Simulation summary

Formula  Symmetry  System  experiment  Theory  Result
X1-Y2SiO5  -  -  Y2SiO5 (C2/c): density = 4.54 g/cm³  r2SCAN  mass per unit volume 4.75 g/cm³; signed distance to the hull of all other phases (positive above) 12 meV atom⁻¹; cohesive energy per atom 7.03 eV/atom
AuYO2  P6_3/mmc, No. 194  -  -  r2SCAN  mass per unit volume 8.00 g/cm³; cohesive energy per atom 5.75 eV/atom
Ni7Si16  Fm-3m, No. 225  NM calculation  -  r2SCAN  mass per unit volume 4.67 g/cm³; cohesive energy per atom 4.92 eV/atom; DOS(E_F) 0.281 per eV per atom
ZnMg3Te4  P-43m, No. 215  -  -  r²SCAN+rVV10  mass per unit volume 4.20 g/cm³; signed distance to the hull of all other phases (positive above) 15 meV atom⁻¹; cohesive energy per atom 3.03 eV/atom
TiSi6B4H16F24  C2, No. 5  -  -  r²SCAN+rVV10  mass per unit volume 1.96 g/cm³; signed distance to the hull of all other phases (positive above) 28 meV atom⁻¹; cohesive energy per atom 4.33 eV/atom
CaTa2O7H2  Amm2, No. 38  -  -  r²SCAN+rVV10  mass per unit volume 5.85 g/cm³; signed distance to the hull of all other phases (positive above) 81 meV atom⁻¹; cohesive energy per atom 6.31 eV/atom
MnBi10Te7  P-3m1, No. 164  -  -  r²SCAN+rVV10  mass per unit volume 8.27 g/cm³; signed distance to the hull of all other phases (positive above) 27 meV atom⁻¹; cohesive energy per atom 2.77 eV/atom; DOS(E_F) 0.04 per eV per atom
MgAl4B2O10  P21/c  -  -  r2SCAN  mass per unit volume 3.70 g/cm³; signed distance to the hull of all other phases (positive above) 8 meV atom⁻¹; cohesive energy per atom 6.43 eV/atom
Cd2GeTeSe3  P1, No. 1  -  -  r²SCAN+rVV10  mass per unit volume 5.58 g/cm³; signed distance to the hull of all other phases (positive above) 10 meV atom⁻¹; cohesive energy per atom 2.95 eV/atom
IrOsVMg  Pmma, No. 51  -  -  r2SCAN  mass per unit volume 13.43 g/cm³; signed distance to the hull of all other phases (positive above) -4 meV atom⁻¹; cohesive energy per atom 5.81 eV/atom; DOS(E_F) 0.19 per eV per atom
BiPS4  Ibca, No. 73  -  density = 4.18 g/cm³ (single crystal, directly measured density)  r²SCAN+rVV10  mass per unit volume 4.27 g/cm³; signed distance to the hull of all other phases (positive above) -29 meV atom⁻¹; cohesive energy per atom 3.45 eV/atom
PbInRh2  Fm-3m, No. 225  -  -  r2SCAN  mass per unit volume 12.43 g/cm³; signed distance to the hull of all other phases (positive above) 156 meV atom⁻¹; cohesive energy per atom 4.20 eV/atom; DOS(E_F) 0.60 per eV per atom